Compound	Space group	Functional	Remark	Result
BiInS3	P21/m	r2SCAN+rVV10	-	volume 26.9 Å³ per atom
Ra3Y4O9	R32, rhombohedral	r2SCAN+rVV10	-	magnetic moment 0.00 Bohr magnetons per atom
Sr2Rh2Al	C2/c, monoclinic	HSE	-	computed electronic band gap 0.00 eV
Ca2Co2Cl	P6_3/mmc, hexagonal	r²SCAN	the magnetic order is undecided	magnetic moment 0.00 Bohr magnetons per atom